{"compound": "cesium thallium vanadium fluoride (Cs2TlV3F12)", "space_group": "P-1", "method": "r2SCAN+U", "effective hole mass along a direction 8 degrees from the crystallographic b axis [m₀]": 11, "m_h* at 25° from [1−10] [m₀]": 20}
{"compound": "ordered Ta1.5Nb1.5B2", "space_group": "Amm2", "method": "r2SCAN", "bare intraband plasma frequency ħω_p [eV]": 4.70, "lowest principal unscreened plasma frequency [eV]": 4.28, "lowest plasmon energy ħω_pl [eV]": 23.10, "absorptance averaged over the solar spectrum in the opaque limit [%]": 42, "visible light transmittance of a 10 nm film [%]": 21, "hyperbolic bandwidth [eV]": 0.00}
{"compound": "Hf3WAl8", "space_group": "R3m", "method": "r2SCAN", "reflectivity for light of wavelength 450 nm [%]": 55, "reflectivity for light of wavelength 550 nm [%]": 54, "reflectivity for light of wavelength 633 nm [%]": 54, "reflectivity for light of wavelength 650 nm [%]": 54}
{"compound": "SrMn3Al9", "space_group": "C2/m", "method": "r2SCAN", "remark": "metallic, and in good metals electrons carry most of the heat", "bulk/shear modulus ratio": 1.26, "longitudinal speed of sound [km/s]": 6.50, "shear-wave speed c_s [km/s]": 4.03, "average sound velocity [km/s]": 4.44, "Debye temperature [K]": 519, "minimal lattice thermal conductivity (k_min) [W/m-K]": 1.2}